Computed values

diffusion of the pair of substitutional Al and a vacancy on Si sites along the (211) twin boundary in C11b MoSi2
functional: r²SCAN
remark: not checked against measurements
ΔE_seg (reference: same defect in bulk MoSi2, negative = segregation favored): -1.48 eV